Relaxed structures from a DFT study of a free-standing (100) film of 6 cation layers cut from polar orthorhombic (Pca21) Hf0.5Zr0.5O2; polar axis c, Hf and Zr in alternate planes, with 1 NH3 taken up on each face per 26 Å² cell

They can include metastable forms, forms that only their symmetry keeps from distorting, and reference structures, such as a clean host or a free molecule. Many lattices were held, and may come from another functional. Learned potentials proposed many of the starting structures, and made any amorphous part.

A film (6 H, 6 Hf, 2 N, 24 O and 6 Zr atoms), relaxed in r2SCAN+rVV10:
44
Lattice="5.0387 0 0 0 5.0614 0 0 0 32.4" pbc="T T F"
H 2.469 0.353 7.019
H 3.475 4.203 7.438
N 2.805 4.868 7.802
H 0.963 1.188 8.208
O 2.171 2.276 8.221
O 0.264 0.506 8.406
Zr 1.37 3.812 9.151
Hf 3.57 1.271 9.324
O 4.577 3.093 9.681
O 2.304 0.03 10.485
O 2.349 2.542 10.762
O 4.711 0.536 11.092
Zr 3.718 3.812 11.686
Hf 1.34 1.231 12.042
O 0.339 3.041 12.515
O 2.711 5.024 13.082
O 2.674 2.477 13.346
O 0.317 0.499 13.757
Zr 1.329 3.751 14.34
Hf 3.679 1.207 14.664
O 4.691 2.996 15.183
O 2.323 5.012 15.703
O 2.351 2.461 15.985
O 4.717 0.455 16.382
Zr 3.71 3.737 16.982
Hf 1.342 1.18 17.296
O 0.317 2.938 17.827
O 2.681 4.985 18.312
O 2.649 2.417 18.7
O 0.271 0.374 18.981
Zr 1.274 3.728 19.622
Hf 3.682 1.111 19.957
O 4.799 2.768 20.505
O 2.441 4.831 20.912
O 2.511 2.236 21.537
O 4.91 0.165 21.579
Zr 3.841 3.621 22.313
Hf 1.353 0.954 22.621
O 0.225 2.582 23.26
O 2.763 4.86 23.513
N 0.337 0.196 24.612
H 4.355 0.285 24.586
H 0.583 4.278 24.746
H 0.706 0.743 25.381

A film (6 H, 6 Hf, 2 N, 24 O and 6 Zr atoms), relaxed in r2SCAN+rVV10:
44
Lattice="5.0387 0 0 0 5.0614 0 0 0 32.5" pbc="T T F"
H 0.648 3.304 7.008
H 0.556 1.798 7.7
N 0.309 2.78 7.806
H 4.327 2.856 7.858
O 2.746 2.35 8.981
O 0.176 0.129 9.205
Zr 1.34 3.566 9.82
Hf 3.834 1.16 10.207
O 4.905 2.769 10.868
O 2.523 4.819 10.952
O 2.465 2.319 11.609
O 4.828 0.324 11.974
Zr 3.704 3.7 12.528
Hf 1.303 1.242 12.903
O 0.312 2.952 13.476
O 2.669 5.006 13.828
O 2.691 2.475 14.212
O 0.311 0.467 14.655
Zr 1.337 3.745 15.209
Hf 3.7 1.225 15.53
O 4.698 2.998 16.082
O 2.356 5.025 16.545
O 2.333 2.477 16.819
O 4.722 0.494 17.291
Zr 3.704 3.747 17.843
Hf 1.356 1.216 18.169
O 0.36 3.017 18.709
O 2.695 5.018 19.181
O 2.728 2.464 19.438
O 0.332 0.514 19.957
Zr 1.339 3.745 20.466
Hf 3.716 1.256 20.818
O 4.702 3.027 21.382
O 2.352 0.004 21.76
O 2.314 2.514 22.03
O 4.616 0.536 22.789
Zr 3.586 3.767 23.195
Hf 1.399 1.238 23.345
O 0.3 2.947 24.09
H 0.988 3.642 24.296
O 2.165 4.742 24.29
N 2.813 2.255 24.709
H 3.5 1.609 25.074
H 2.466 2.796 25.492
